r2SCAN+rVV10 run on (Y, Nb):HfO₂, antipolar orthorhombic Pbca, Y/(all cations) = 6.25%, Nb/(all cations) = 6.25%, on a (001) polar-phase template at -2% epitaxial strain, in its own energetically favored orientation, one Hf₂₈Y₂Nb₂O₆₄ quasirandom configuration finished: effective coordination number of oxygen = 3.4, average bond length lav of O = 2.130 Å
optB88-vdW//rev-vdW-DF2 run on CH₃CH₂OH(ads) → CH₃CH₂O(ads) + H(ads) on Mo(110) at a CO precoverage of 10.7 nm⁻², 1.12 nm² of surface per periodic cell (remark: the same calculation in rev-vdW-DF2 missed its lab check on clean surfaces' barriers) finished: forward activation barrier from the adsorbed reactant = 0.50 eV, reverse activation barrier from the separately adsorbed products = 1.50 eV, coverage-induced shift of the transition-state energy from its clean-surface value, both relative to the gas phase = 0.74 eV
r2SCAN on r2SCAN+rVV10 geometries run on bare GaAs(110) surface, N atom (in N2, which has no bond to the surface; bonded to N; one of 2 alike) of reacted N2O (split into N2 (with no bond to the surface) and O (on Ga)), adsorbate coverage of 0.74 per nm² (remark: other products may be lower) finished: ground-state QTAIM charge of N = -0.30 e
PBEsol on r2SCAN geometries run on Si₂Ta [P6₂22, #180], Os impurity, chemical potentials bounded by the elemental phases or spontaneous vacancy formation, competing compounds not considered (remark: the same calculation in r2SCAN missed its lab check; this route is in doubt) finished: Q (V_Ta mechanism, equilibrium, Ta-rich, from the most stable site) = 8.82 eV, Si-rich equilibrium activation enthalpy of diffusion via V_Ta, with its most stable site as the zero of energy = 7.07 eV
RPBE on r2SCAN geometries run on Ni₃Si [Pm3̄m, #221], Li diffusion by exchange with a vacancy, substituting for Ni, as a complex with a vacant Ni site (remark: not checked against measurements) finished: impurity–vacancy binding energy (positive if attractive) = 0.05 eV
ωB97M-V//r2SCAN+rVV10 with a CCSD(T) cluster correction run on α-cristobalite SiO₂(101) surface with a single-silanol density of 4.9 nm⁻², reaction O-H* + O-ZrCl3* → (O)2ZrCl2* + HCl (later ligand exchange; following O-H* + ZrCl4 → O-ZrCl3* + HCl; the grafted Zr is bonded to one O and one OH of the surface), cell cross-section 1.63 nm² parallel to the surface (remark: not checked against measurements) finished: overall reaction energy, products separated = 0.72 eV, ΔE_rxn (adsorbed products, before desorption) = 0.51 eV, desorption energy of the gaseous product = 0.20 eV
DFT-r2SCAN run on diamond cubic Si, Naᵢ–Au_Si, lowest formation energy configuration for each q (remark: the spin is unsure) finished: defect relaxation volume for q = 0 = 16.3 Å³, biaxial strain coefficient of the defect formation energy ((001) plane, tensile positive), lowest value over all orientations, charge state 0 = -283 meV/%, max. slope of formation energy vs. (001) biaxial tensile strain across orientational variants of the defect, charge 0 = -46 meV/%, minimum ∂E_form/∂ε over orientations, uniaxial tension along [110] with lateral relaxation, charge state 0 = -137 meV/%, strain sensitivity of the defect formation energy under [110] uniaxial tensile stress, signed maximum over orientations (q = 0) = -22 meV/%
LC-ωPBE-D3(BJ)/SMD//B3LYP-D4 run on aqueous cleavage of the Si-Si bond of SiH₃-SiH₃ (a cluster model of silicon) by water, microsolvated by 4 additional waters, in pure water, associative channel (remark: this method missed its lab check; the change with temperature is unreliable) finished: log10 k (Eyring, per bond, k in s⁻¹, 80 °C, pure water) = -8.8, log10 k (Eyring, per bond, k in s⁻¹, 160 °C, pure water) = -6.3
DD-r2SCAN run on cubic diamond (C), Pt_C center, net spin moment: 0 μB for charge +2, 1 μB for charge +1 (remark: such values missed their lab check) finished: vertical PL energy, conduction band electron captured by the defect at q = +2 = 4.02 eV, Franck-Condon photoionization energy for electron release from charge +1 = 4.58 eV, vertical photoluminescence energy for hole capture at charge +1 = 1.01 eV, vertical excitation energy from the VBM to the defect level, initial charge state +2 = 1.57 eV
HSE06 on r2SCAN geometries run on amorphous gallium-zinc oxide (1:5 Ga:Zn), Zn atom (bonded to 4 O; 3.69 Å from the defect) at interstitial H (charge +1; as a hydroxyl; nearest metals Zn at 2.4 Å, Zn at 2.5 Å, Zn at 2.6 Å, Zn at 2.6 Å and Ga at 2.8 Å) (remark: such values missed their lab check; a learned potential made the glass) finished: ⁶⁷Zn NQCC (C_Q) = 17.2 MHz
harmonic transition-state theory on rev-vdW-DF2 run on reaction CH₃C(O)₂CHC(CH₃)O* + O* → CH₃C(O)₂CHC(CH₂)O* + OH* on the Rh(100) surface (remark: this method missed its lab check on barriers; a lower path, on which other bonds change too, may exist) finished: log10 k_fwd (s⁻¹ per site, unit coverages) at 200 °C = 4.1, log10 k_fwd (s⁻¹ per site, unit coverages) at 300 °C = 5.4, log10 k_fwd (s⁻¹ per site, unit coverages) at 400 °C = 6.4, log10 kb (s⁻¹ per site, unit coverages) at 300 °C = 1.6
ωB97X-D3(BJ) run on the transition state of the gas-phase protolysis Pt(MeCp)(CH3)3 + CH3C(O)OH → Pt(CH3C(O)O)(CH3)3 + MeCpH, singlet path; MeCpH: 1-methylcyclopentadiene finished: imaginary frequency magnitude = 1549 cm⁻¹, overall charge on the first reactant's atoms by Hirshfeld (stockholder) partitioning = 0.11 e
B3LYP-D4/C-PCM run on intermediate in the aqueous cleavage of the Si-N bond of Si(OSiH3)3-NHSiH3 (a cluster model of silicon oxynitride) by HF with HCl, 3 further explicit waters, etchant at 1 mol/L, its parts already together, associative path; at this point: adduct finished: Si–N distance to the leaving group = 1.966 Å, Si–F bond distance (new bond) = 1.722 Å, new bond–leaving group bond angle = 179 deg
r2SCAN+rVV10 run on a free-standing (101) film of 6 cation layers cut from tetragonal (P42/nmc) HfO2, indexed on a 3.6 × 3.6 × 5.2 Å cell, with 2 H2O taken up on each face, doped with 2 Y for Hf and 1 O vacancy per 45 Å² cell, dopants in the outermost cation layer at the face with the lower vacuum level before doping (remark: this method missed its lab check; includes the doped film's leaving its phase; the doped film is only metastable with the dopants in the middle) finished: energy change on moving Y from the middle of the film to this layer (negative if favorable) = -0.433 eV per Y
PBEsol ΔSCF on r2SCAN+rVV10 geometries run on clean m-HfO₂(1̄11), N atom (bonded to H, C and Si, and to Hf of the surface; donating an H bond to O; one of 2 alike) of intact adsorbed SiH2(NHtBu)2, adsorbate coverage of 0.76 per nm² (remark: not checked against measurements; at best metastable, as a reacted form is lower) finished: core-level N 1s binding-energy shift (relative to N bonded to H, C and Si in gaseous SiH2(NHtBu)2) = -0.17 eV
r2SCAN with half a core hole run on amorphous gallium-zinc oxide (2:1 Ga:Zn), O atom (neighbours Ga at 1.86 Å (which has 5 O), Ga at 1.87 Å (4 O), Ga at 1.94 Å (4 O)), pristine, quenched model 3, 1 eV broadening, energies calibrated against the measured ZnO peak (remark: not checked against measurements; a learned potential made the glass) finished: peak absorption cross section at the oxygen K edge (1st peak out of 3) = 1.13 Mb, oxygen K-edge photoabsorption cross section at peak 2 of 3 = 1.24 Mb, absolute height of the 3rd of 3 oxygen K-edge absorption peaks = 0.56 Mb